DFT results

[DFT (r2SCAN)] Mn3Cr5Co [Imm2] (remark: doubtful): net magnetic moment μ = 0.94 μB/atom
[rVV10] TaMoS3Te [P2/m], In substituting for Mo, 1 in 4: mean density of states in a window of roughly ±0.4 eV centred on E_F = 0.512 states/eV per atom
[hybrid DFT (HSE06)] Cs4RhO4 [I4/m], N_O center, 1-in-16 replacement (remark: not the ground state): a-axis lattice constant = 8.776 Å, unit-cell edge length c = 5.937 Å, average distance from the dopant atom to the nearest neighboring atom = 1.665 Å, ΔV/V (per-atom volumes) = 0.394 %
[GAM] Zr2TiNb2N5 [I4mm]: mean density of states in a window of roughly ±0.4 eV centred on E_F = 0.432 states/eV per atom
[PET-MAD-S 1.6 (machine-learned potential)] TaCu2Zn3 [P4/mmm], neutral Zn-on-Ta antisite, 24-atom cell, from the pure elements: formation energy = 0.31 eV
[B3LYP] ordered Ga0.5Al0.5Te0.125Se0.875 [P3m1], neutral v_Se center (site 7 of 7), 48-site supercell: calculated max. energy gap near E_F = 1.242 eV, calculated energy gap between occupied and unoccupied states = 1.242 eV
[AM05] CrCdO6I [P312], neutral Cr interstitial, 27-atom cell (remark: not the ground state): net magnetic moment of the simulation cell (spin only) = 9 μB, highest spin moment of any atom = 2.113 μB
[DFT-PBEsol] NaRuBi2O6 [R3], neutral Na_i center, 30-site supercell: mean density of states in a window of roughly ±0.4 eV centred on E_F = 0.494 states/eV per atom